{"compound": "atomic H adsorbed on Al-terminated γ-TiAl(110) precovered with 8.8 Cl per nm²", "system": "1.37 nm² cell", "method": "rev-vdW-DF2", "remark": "the surface itself rearranges; the layer rearranges into a lower form than its reference; an adsorbed state may be short-lived; the layer has a lower arrangement that the search missed; the search may have missed a lower arrangement of the layer; may include a further rebuilding of the surface; the layer is metastable", "minimum adsorbate–surface H–Ti distance [Å]": 1.90, "minimum adsorbate–surface H–Al distance [Å]": 1.91}